When gaseous SnH3(hmds) (name: (bis(trimethylsilyl)amido)trihydridotin) is calculated with binary-encounter-Bethe (BEB) theory on Hartree-Fock orbitals with an ωB97M-V threshold (remark: not checked against measurements), the total electron-impact ionization cross section at 70 eV is 30.0 Å², the total electron-impact ionization cross section at 100 eV is 28.8 Å², the total electron-impact ionization cross section at 200 eV is 22.3 Å², the total electron-impact ionization cross section at 500 eV is 12.8 Å² and the total electron-impact ionization cross section at 1000 eV is 7.69 Å².